DFT results

Within r²SCAN+rVV10, the reaction Mo(CO)6 → Mo(CO)5* + CO at a full inhibitor layer of hexafluoroacetylacetone (enol) (bound by Hhfac + NH2* → C5HO2F6* + NH3; 1.7 per nm²), less one molecule per cell, on amorphous Si3N4 with 4.3 NH2 and 4.3 NH per nm² (1.16 nm² cell) (remark: one patch of a glass that a learned potential made; the slab has a lower form) is found to have a qB(reacting N, TS) from Bader charge analysis of -1.53 e, a qB(reacting Mo, TS) from Bader charge analysis of 1.45 e and a qB(reacting C, TS) from Bader charge analysis of 1.13 e.